{"formula": "(10-11)-oriented μ-Nb6Ni7 surface", "case": "slab thickness = 4.1 Å", "xc": "HISS", "work function [eV]": 4.0}
{"formula": "SrCaGe", "sg": "P4/nmm", "case": "(100) surface, 7.3 Å film", "xc": "LAK", "remark": "doubtful", "work function [eV]": 3.0}
{"formula": "Zr2PtSi2", "sg": "P4/mbm", "case": "(100) surface, 9.5 Å film", "xc": "r2SCAN+SOC", "work function [eV]": 3.6}
{"formula": "Cu1 Hf1 Ti1", "case": "(110) thin film, thickness ≈ 11 Å, Au substituted for the outermost Cu", "xc": "optPBE-vdW", "work function [eV]": 4.3}
{"formula": "Mo3 V1", "case": "(010) thin film, thickness ≈ 9 Å, indexed as {110} in the underlying cubic cell, Ti substituted for the outermost V", "xc": "HSE06", "work function [eV]": 4.7}
{"formula": "(110)-oriented B19 WIr surface", "case": "slab thickness = 3.5 Å", "xc": "r²SCAN", "work function [eV]": 4.6}
{"formula": "CaMg5La4", "sg": "P4/mmm", "case": "(101) surface, 15.4 Å film", "xc": "HSE06", "work function [eV]": 2.9}
{"formula": "(11-20)-oriented Rh1 S2 Te1 surface", "sg": "R-3m, No. 166", "case": "slab thickness = 5.3 Å", "xc": "HSE06", "work function [eV]": 5.1}
{"formula": "(110)-oriented Ga4 Ir5 Nb1 surface", "sg": "P4/mmm, No. 123", "case": "slab thickness = 8.3 Å", "xc": "GGA-PBEsol", "work function [eV]": 4.9}
{"formula": "(10-11)-oriented C1 Pd2 V2 surface", "sg": "R-3m, No. 166", "case": "slab thickness = 4.9 Å", "xc": "HSE06", "work function [eV]": 4.2}
{"formula": "(010)-oriented Ca1 Ga2 La2 Ni4 surface", "sg": "C2/m, No. 12", "case": "slab thickness = 4.1 Å", "xc": "r²SCAN", "work function [eV]": 2.8}
{"formula": "CaCuAl", "case": "(100) film, about 14 Å thick (on the ordered crystal's own axes), with Ag for the outermost Cu", "xc": "LDA", "work function [eV]": 3.7}